DFT results

With PBEsol, we obtain for the (010) Ga24Au9La4 surface (C2/m, no. 12) a specific surface energy of 0.76 J/m². With r²SCAN, we obtain for the (101) surface of NbSi (Cmcm) a specific surface energy of 1.44 J/m². With r²SCAN+rVV10, we obtain for the (100) SnCsCl3 surface (Pnma, no. 62) a specific surface energy of 0.14 J/m². Calculations on the (11-20) surface of LiPb3SiSe4I3 (P63) with r²SCAN yield a specific surface energy of 0.19 J/m². Calculations on the (331) surface of W3NiGa2C (Fd-3m) (no spin) with r²SCAN yield a specific surface energy of 2.38 J/m². With r²SCAN, we obtain for the (01-13) Fe2Be5Cu3O5 surface (P3m1, no. 156) a specific surface energy of 1.49 J/m². Calculations on the (001) BiPd3 surface (Pmma, no. 51) with r²SCAN yield a specific surface energy of 0.95 J/m². Calculations on the (321) surface of Y4Ag2Sb (I-42d) with r²SCAN+rVV10 yield a specific surface energy of 1.21 J/m². With r²SCAN, we obtain for the (001) InZr3 surface (Pmma, no. 51) a specific surface energy of 1.28 J/m². Calculations on the (10-1) surface of Ag24PdS7Br8 (P-1) with r²SCAN (remark: perhaps lowered by a distortion) yield a specific surface energy of 0.13 J/m². With r²SCAN, we obtain for the (530) Al3Ni2La surface (Cmcm, no. 63) (no spin) a specific surface energy of 1.63 J/m². Calculations on the (010) RhLa3C4 surface (Immm, no. 71) with r²SCAN+rVV10 yield a specific surface energy of 0.95 J/m².